Rb₂InH₅ (No. 123) by HSE06 -> formation enthalpy -0.07 eV per atom
Sc3Pd2Cu (P-3m1) by MACE-MPA-0 (machine-learned potential) -> incompressibility 89 GPa
Fe₈CoNi (No. 156) by PBEsol -> average volume per atom 9.9 A^3/atom
Ti4PbSn (P-6m2) by r2SCAN -> formation enthalpy -0.24 eV per atom
Na₂TeF₆ (No. 162), P-31m-ordered, unlike-pair fraction 33% by PBEsol (remark: doubtful: two programs disagree under PBEsol) -> RI at 193 nm 1.391
NaHSe (P21/m), +1.5% shear strain between [001] and [010] by HISS -> calculated band gap 4.01 eV
HfTaNb₄B₈ (No. 12) by PET-MAD-S 1.6 (machine-learned potential) -> average volume per atom 10.6 A^3/atom
W2HfS5Te (Cm) by vdW-DF2 -> calculated direct band gap 0.352 eV
C₂H₈FN₄O₄P (No. 9), uniaxial strain ε = -1% along [001] by r²SCAN+rVV10 (remark: doubtful) -> electron effective mass m* 3.29 mₑ
Ni₂AuZn (No. 123), at a pressure of 2.5 GPa by LDA (VWN) -> magnetization M 0.00 μ_B/atom
FeNi3Si2 (P-6m2) by MACE-MPA-0 (machine-learned potential) -> formation enthalpy -0.40 eV per atom
Cd5HgSTe5 (Pmm2) by r2SCAN -> formation enthalpy -0.52 eV per atom
Ga2Hf2O7 (C2/m) by HSE06 -> calculated band gap 4.56 eV
Mn₂Ir₄TlAl (No. 123) by r2SCAN (remark: not the ground state) -> C13 208.0 GPa, C33 236.2 GPa, C44 101.5 GPa, maximum site-projected spin moment 4.134 Bohr magnetons, M_orb for the most magnetic atomic species 0.078 Bohr magnetons, Poisson's ratio ν_H in the Hill approximation 0.373
TaNbPdS6 (Cm) by rev-vdW-DF2 (remark: doubtful: it includes the strain energy of another functional's geometry) -> formation enthalpy -1.05 eV per atom
CoPt₄Ni₈ (No. 12) by r2SCAN -> magnetization M 0.75 μ_B/atom
PbSrTi₂O₆ (No. 123) by r2SCAN -> volumetric mass density 6.673 g/cm³, mean distance to the closest neighbouring atom 2.121 angstrom, a 3.925 angstrom, lattice parameter c 7.858 angstrom, average distance from the Pb site to its 12 nearest neighbors 2.794 angstrom
VSnPtSe₆ (No. 8), ferromagnetic configuration by HSE12 -> calculated band gap 0.00 eV
PbHg₂ZnS₄ (No. 160) by mBEEF -> electron effective mass m* 0.18 mₑ
Ta₄Ru₂NiAl₉ (No. 99), biaxial ε_∥ = -1.5%, (001) plane by PBEsol -> calculated band gap 0.00 eV
Co2PdFe2 (C2/m) by EAM (force field) -> G_VRH 63.49 GPa, E_VRH 171.5 GPa, Poisson's ratio ν_H in the Hill approximation 0.350, polycrystalline longitudinal sound velocity 5.430 km s⁻¹, transverse sound velocity v_t of the polycrystalline aggregate 2.606 km s⁻¹, Debye temperature (elastic) 381.7 K
Cu2ZnGeS4 (Ama2), -3% biaxial strain in the (001) plane, other dimensions held by PBEsol -> calculated band gap 0.50 eV; vs experimental value: unstrained Cu2ZnGeS4 (wurtz-stannite, Pmn21): band gap = 2.25 eV (direct)
Ti4IrCo (P4/mmm) by vdW-DF (remark: doubtful) -> maximum site-projected spin moment 0.311 Bohr magnetons
UIrGa5 (P4/mmm), +1.5% uniaxial strain along [100] by PBEsol -> electronic density of states near the Fermi level (within about 0.2 eV) 0.593 states/eV per atom, strain energy E_s 2.554 meV per atom, uniaxial stress σ (positive in tension) 3.118 GPa